We ran r²SCAN on monoclinic NaAlSe₂ in No. 15 (+1.6% biaxial strain in the (001) plane) and found that its volume is 25.8 Å³ per atom. We ran r²SCAN+rVV10 on tetragonal Ti₃Se₂ in No. 139 (on the lattice of Hf3Se2) and found that its density of states within about 0.2 eV of the Fermi level is 0.545 states/eV per atom. We ran PET-OMAD-S (machine-learned potential) on CaTlInBr4 in Cm and found that its volume is 33.1 Å³ per atom. When tetragonal SrMgS₂ in No. 123 is calculated with DSH, the calculated smallest direct gap is 3.126 eV. We ran MACE-MPA-0 (machine-learned potential) on Hf3TaP in Pm-3m and found that its shear modulus (Hill average) is 31.67 GPa, its Young's modulus (Hill average) is 88.53 GPa, its elastic constant C11 is 284.2 GPa, its elastic constant C12 is 74.34 GPa, its elastic constant C44 is 9.86 GPa and its Poisson's ratio (Hill average) is 0.398. When hcp Au in P63/mmc is calculated with LDA, the lowest optical phonon at the zone centre (negative if imaginary) is 61.41 cm⁻¹. When tetragonal FeCu₂Ga₄ in No. 139 is calculated with optB86b-vdW (remark: doubtful: it includes the strain energy of another functional's geometry), the formation energy is -0.09 eV per atom. When γ-TiAl is calculated with PET-OMat-S (machine-learned potential), the volume is 16.2 Å³ per atom. We ran MS-PBEl on hexagonal BaTiAs₂ in No. 194 and found that its density of states within about 0.2 eV of the Fermi level is 0.242 states/eV per atom. We ran HSE06 on tetragonal CsKHgSe₂ in No. 119 and found that its calculated band gap is 0.95 eV. We ran GGA-PBEsol on monoclinic SnSiGe₄N₈ in No. 6 (remark: doubtful) and found that its hole mass (harmonic mean over directions) is 3.752 m_e. When PbZn3S2Te2 in R3m is calculated with vdW-DF-cx, the volume is 26.3 Å³ per atom. When rhombohedral MgZn₃S₂Se₂ in No. 160 (+1% uniaxial strain along [0001]) is calculated with r²SCAN, the volume is 22.0 Å³ per atom. We ran r²SCAN-L on tetragonal InGaAsP in No. 115 and found that its calculated smallest direct gap is 0.607 eV. We ran rVV10 on monoclinic Sn₂TiSe₄Te₂ in No. 12 (at 6 GPa) (remark: without LO-TO splitting) and found that its highest zone-center phonon frequency is 254 cm⁻¹. When rhombohedral Lu₂Al₂GaN₅ in No. 166 (-3.6% uniaxial strain along [1-100]) is calculated with GGA-PBEsol (remark: without LO-TO splitting), the highest zone-center phonon frequency is 727 cm⁻¹.